aqueous cleavage of the Si-O bond in SiH₃-OH by H2O with help from H₃PO₄, 3 further explicit waters, etchant at 1 mol/L, associative path; r²SCAN-D4/SMD//B3LYP-D4 (remark: this method missed its lab check; in ωB97M-V/SMD it lies below a neighboring minimum, so is no barrier from that side); G(TS1) − G(separated reactants) for Si–O bond formation with H transfer at 25 °C: 45.4 kJ mol⁻¹; free energy of the second transition state (Si–O bond breaking and hydrogen transfer) with respect to the isolated reactants at 25 °C: 46.1 kJ mol⁻¹
gaseous BMe2(SiMe3), name: dimethyl(trimethylsilyl)borane; binary-encounter-Bethe (BEB) theory on G0W0 levels//ωB97X-D3(BJ) (remark: this method missed its lab check); σ_max (total electron-impact ionization): 22.3 Å²
fluorinated monoclinic HfO₂(001) surface with 7.6 bridging F atoms per nm², intact adsorbed C2H4, coverage 0.95 per nm²; r²SCAN on r²SCAN+rVV10 geometries (remark: one of several forms of this termination; the surface is metastable, as it has a lower form); adsorbate-induced vacuum level shift relative to the adsorbate-free surface: -0.45 eV
a-Ni₃₀Al₄₅O₂₅, melt-quenched; r²SCAN on PBEsol geometries (remark: its elements have begun to separate, so it may depend on the cell's size; a learned potential made the glass); electronic DOS N(ε_F) per atom: 0.28 states/(eV atom)
NbSi₂ (P6₂22, no. 180), C40 structure, in shear on (11-20) along [0001], other stresses relaxed; DFT (r2SCAN) (remark: past the first instability in r2SCAN); ΔV/V_0 at shear strain γ = 21%: 1.7 %; ΔV/V_0 at shear strain γ = 21.9%: 1.8 %; ΔV/V_0 at shear strain γ = 22.8%: 1.8 %; ΔV/V_0 at shear strain γ = 24.5%: 2.2 %
the reaction Mo((CH3)3CNH2)((CH3)3CN)(NH)* → Mo((CH3)3CN)(NH)* + (CH3)3CNH2* on Mo/N-terminated β-Mo2N(001); harmonic transition-state theory on RPBE//rev-vdW-DF2; log₁₀ of the forward rate constant k_f (s⁻¹) at 200 °C: 11.2; log₁₀ of the forward rate constant k_f (s⁻¹) at 300 °C: 11.8; log₁₀ of the forward rate constant k_f (s⁻¹) at 400 °C: 12.2
L12 Al3Sc(111) / 6 atomic planes of rock-salt TiN(001) / L12 Al3Sc(111) junction, listed from the bottom up, matched at 3:10:3 surface cells, strained by up to 2.3%, close-packed rows parallel, the two leads aligned; RPBE (remark: the same calculation in r2SCAN missed its lab check; an idealized interface); work of adhesion between the lower Al₃Sc and the TiN: 0.83 J m⁻²
amorphous In-Ga-Zn oxide (In:Ga:Zn = 5:1:6), Ga atom (bonded to 4 O; 2.47 Å from the defect) at an O vacancy holding two H (charge +2; as one H on metal and a hydroxyl; the missing O was bonded to 4 Zn; nearest metals Zn at 1.9 Å, Zn at 1.9 Å, Zn at 2.0 Å, Zn at 2.0 Å and Ga at 3.6 Å); HSE06 on r²SCAN geometries (remark: such values missed their lab check; a learned potential made the glass); gallium-71 quadrupolar coupling C_Q: -12.2 MHz
cubic Y₂O₃, Ge-Ge pair (Ge_Y–Ge_Y), charge +1, spin 1/2, on the Y site with 6 O at a mean 2.28 Å and the Y site with 6 O at a mean 2.28 Å, about C1 symmetry, nucleus: O with 1 Ge at 1.82 Å and 2 Y at 2.26 to 2.32 Å, 1.82 Å from the atom with the most spin; r²SCAN on HSE06 geometries (remark: this charge is never the stable one); ¹⁷O NQCC: -5.28 MHz; site spin magnetisation (Voronoi-cell integration): 0.092 electrons
Zn grain-boundary diffusion in the Σ = 11 (113)[1-10] symmetric tilt GB of FCC Rh; DFT (r2SCAN) (remark: this method missed its lab check); [1-10] diffusion activation energy, migration plus any defect formation: 2.33 eV; [33-2] diffusion activation energy, migration plus any defect formation: 3.12 eV; minimum activation energy over directions, referenced to bulk diffusion: -1.15 eV; ΔQ + E_seg for the direction of lowest activation energy, with ΔQ = Q_gb − Q_bulk: -1.28 eV
fluorinated bixbyite In2O3(111), with 3.4 F per nm², ligand transfer F* + SOCl2 → Cl* + SOFCl, which hands Cl to a top In atom (originally bonded to 3 O and 3 F), 1.78 nm² cell; ωB97M-V//r²SCAN+rVV10 (remark: r2SCAN+rVV10 missed its lab check on barriers; a higher saddle may lie on the way; the barrier may be largely the molecule's release from another site; the reagent may bind far more strongly at the surface's O); intrinsic activation energy (relative to the adsorbed reactant): 1.41 eV
a-In-Zn-O (cation ratio In:Zn = 1:5), Zn atom (bonded to 4 O at 1.93 to 2.06 Å) (the higher in coupling of 2 such), defect-free, quenched sample 4; DFT (r2SCAN) (remark: such values missed their lab check; a learned potential made the glass); C_Q(⁶⁷Zn): 17.4 MHz; quadrupolar asymmetry parameter η_Q: 0.40
oxygen vacancy near the a-Al₂O₃/β-Ga₂O₃(-201) interface, 1.1 Å into the β-Ga2O3 from interface 1, at a site bonded to 3 Ga; DFT (r2SCAN) (remark: one site in one model; not converged with the cell's size; the same calculation in HSE06 missed its lab check); effective correlation energy U_eff at charge state +1: -0.59 eV
additional O atom in a-Ru₅₀Ti₅₀, mean over cells, most stable site half filled in equilibrium with ideal triplet O2 gas; RPBE on rescaled r²SCAN geometries (remark: not checked against measurements; a learned potential made the glass); log₁₀ P (gas pressure P in bar) at 25 °C: -115.1; log₁₀ P (gas pressure P in bar) at 100 °C: -90.1; log₁₀ P (gas pressure P in bar) at 400 °C: -45.8
reaction chd* → cyclo[CH2CHCHCHCHCH]* + H* on Ru(0001) precovered with 1.9 (Cp) per nm², 1.59 nm² cell, chd: 1,3-cyclohexadiene; r²SCAN+rVV10//rev-vdW-DF2 (remark: the same calculation in rev-vdW-DF2 missed its lab check on clean surfaces' barriers; any barrier to entering the layer is left out); transition-state energy referenced to the vapour-phase reactant: -2.31 eV
hydroxylated anatase TiO2(001), with 4.7 terminal OH per nm², Br atom (in Br3Ti; bonded to Ti; accepting an H bond from O) of the adsorbed product of the step O-H* + TiBr4 → O-TiBr3* + HBr, coverage 0.78 per nm²; PBEsol ΔSCF on r²SCAN+rVV10 geometries (remark: its lab check passed, but had no case like this; the real surface's full reconstruction is left out; the product may have lower forms); Br 3d5/2 core ionization energy (relative to the vacuum level of the surface with no adsorbate, calibrated using one experimental peak): 74.60 eV